compound & symmetry & system & theory & calculated VBM–CBM gap [eV] \\
\hline
tetragonal ordered Ba$_{0.5}$Sr$_{0.5}$MgBi$_{2}$ & No. 107 & (100) surface plane, film thickness 4.6 Å & PBEsol & 0.23 \\
Cs$_{2}$NaTiCl$_{6}$ & - & (110)-cut slab, ≈11 Å thick, Cl → F substitution at the outermost Cl sites & PBEsol & 0.00 \\
monoclinic BiAs$_{3}$S$_{6}$ & No. 11 & two-dimensional crystal, 1 layer thick & rVV10 & 0.82 \\
monoclinic SrSnS$_{2}$ & No. 11 & (001) surface plane, film thickness 11.8 Å & optB86b-vdW & 0.71 \\
cubic YRhPdZn & No. 216 & (110) surface plane, film thickness 9.1 Å & HSE06 & 0.00 \\
Co3PtPd2 & - & (100) film, about 11 Å thick (on the ordered crystal's own axes), with Ni for the outermost Pd & HISS & 0.00 \\
tetragonal CrAl$_{4}$ & No. 87 & (101) surface plane, film thickness 12.1 Å & LDA & 0.00 \\
monoclinic LiBa$_{2}$AlS$_{4}$ & No. 11 & (001) surface plane, film thickness 15.6 Å & HSE06 & 3.44 \\
hexagonal AsSeCl & No. 186 & two-dimensional crystal, 3-layer slab & HSE06+D3(BJ) & 0.00 \\
L10 CoNi & P4/mmm & (110) surface, 10.3 Å film & WC & 0.00 \\
tetragonal Ti$_{5}$Ru$_{4}$Cu & No. 83 & (110) surface plane, film thickness 14.4 Å & HSE06 & 0.00 \\
CsHg2GaTe4 & I222 & (001) surface, 4.7 Å film & HSEsol & 2.79 \\